Calculated properties

Q: What does RPBE//rev-vdW-DF2 give for atomic O adsorbed on Ru(0001) precovered with 1.9 chd per nm² (1.59 nm² cell, chd: 1,3-cyclohexadiene) (remark: the same calculation in rev-vdW-DF2 missed its lab check on clean surfaces; the clean surface's cell may differ in width)?
A: The weakening of adsorption relative to the clean surface (positive if weaker) is -0.02 eV.

Q: What does RPBE//rev-vdW-DF2 give for HCl on N-precovered Mo(110) (8.0 N/nm²) (cell cross-section 1.12 nm^2) (remark: the same calculation in rev-vdW-DF2 missed its lab check on clean surfaces; an adsorbed state may be short-lived; it binds differently on the clean surface)?
A: The weakening of adsorption relative to the clean surface (positive if weaker) is 0.01 eV.

Q: What does r2SCAN+rVV10//rev-vdW-DF2 give for CH₃OH* on Ir(111) at an EtCp precoverage of 1.9 nm⁻² (cell cross-section 1.61 nm^2) (remark: the same calculation in rev-vdW-DF2 missed its lab check on clean surfaces; the clean surface's cell may differ in width; it binds differently on the clean surface)?
A: The weakening of adsorption relative to the clean surface (positive if weaker) is 0.23 eV.